When trigonal BaZn2Sb2 (P-3m1) is calculated with optB88-vdW (remark: doubtful: it includes the strain energy of another functional's geometry), the formation energy is -0.49 eV per atom.